Computed values

| crystal | space group | functional | average interband contribution to Im(ε) in the 800–2500 nm range |
|---|---|---|---|
| Mg2Ir2In | P4/mbm | DFT (r2SCAN) | 9.5 |
| Nb5Ga2Sb | I4/mcm | DFT (r2SCAN) | 40 |
| Zn₂ZrGe | No. 139 | DFT (r2SCAN) | 25 |
| Ti2Cu3Al3 | Pmmm | DFT (r2SCAN) | 34 |